[r2SCAN+rVV10] Ta adatom on Cu(111): shortest interatomic distance to Cu at the equilibrium adsorption site (lowest in energy) = 2.37 Å, Δz from the clean surface's topmost atom, at the most stable binding site = 1.80 Å, net Bader charge at the lowest-energy adsorption site = 0.67 e, adatom local spin magnetic moment, magnitude, by Hirshfeld analysis at the energetically most favorable site = 1.78 Bohr magnetons